Computed values

cubic Sc2O3 (Ia-3), interstitial Ar by DFT-HSE06 (remark: the guest may have taken a host atom's site) => nearest-neighbour Ar–Sc distance, charge state +2 2.44 Å